First-principles data

[r2SCAN] PdAu3In in Cmcm, no. 63: enthalpy of formation = -0.25 eV/atom
[r2SCAN] Ag5BiO5 in C2/m: enthalpy of formation = -0.37 eV/atom
[r2SCAN] Cs3CeF7 in Cm, no. 8: enthalpy of formation = -3.50 eV/atom
[r2SCAN] Pd7Ag in Fm-3m, no. 225: enthalpy of formation = -0.02 eV/atom
[r2SCAN] Y5Pt2Au in I4/mcm, no. 140: enthalpy of formation = -0.96 eV/atom
[r2SCAN] LaMgAuGa in F-43m, no. 216: enthalpy of formation = -0.63 eV/atom
[r2SCAN+rVV10] Tl2BiScS4 in P2/m, no. 10: enthalpy of formation = -1.04 eV/atom
[r2SCAN+rVV10] In2GeIBrCl2 in I4mm: enthalpy of formation = -0.73 eV/atom
[r2SCAN+rVV10] SeI2Cl6 in C2/c, no. 15: enthalpy of formation = -0.34 eV/atom
[r2SCAN] HfNH in F-43m, no. 216: enthalpy of formation = -1.33 eV/atom
[r2SCAN+rVV10] CsRb2Br3 in Immm, no. 71: enthalpy of formation = -1.99 eV/atom
[r2SCAN+U] CsWH2F8 in P-1, no. 2: enthalpy of formation = -2.50 eV/atom
[r2SCAN] Hf3Ti3NiSb2 in P-62m, no. 189: enthalpy of formation = -0.53 eV/atom
[r2SCAN+U] K2BaPu3O12 in P-1, no. 2: enthalpy of formation = -2.52 eV/atom
[r2SCAN] MgIn2 in Cmcm: enthalpy of formation = -0.05 eV/atom
[r2SCAN] TlGaTeO6 in P-31c: enthalpy of formation = -1.31 eV/atom
[r2SCAN] Ni3Pd3S8 in R-3m, no. 166: enthalpy of formation = -0.39 eV/atom
[r2SCAN] CaIn3 in I4/mmm, no. 139: enthalpy of formation = -0.36 eV/atom
[r2SCAN+U] RbCuCl2F in I4/mcm, no. 140: enthalpy of formation = -1.68 eV/atom
[r2SCAN+U] BaFeMo2O8 in C2/m, no. 12: enthalpy of formation = -2.23 eV/atom
[r2SCAN] Y4IrGe3 in Pmm2: enthalpy of formation = -0.94 eV/atom
[r2SCAN] Mo2Cr4Al3C3 in C2/c, no. 15: enthalpy of formation = -0.14 eV/atom
[r2SCAN] barium indate (Ba2In2O5) in Pmm2, no. 25: enthalpy of formation = -2.25 eV/atom
[r2SCAN] Zn2Ga5Al4 in P-1, no. 2: enthalpy of formation = 0.10 eV/atom